DFT results

wurtzite ZnS (P63mc) was studied in M06-2X, where its calculated electronic band gap equals 6.2 eV. As measured, ZnS (P63mc) has a band gap of 3.91 eV (2H, 2 K, gap at Gamma).
RbKCs2O4Cl2 (Cm) was studied in r2SCAN+D4, where its V/N equals 28 Å³ per atom.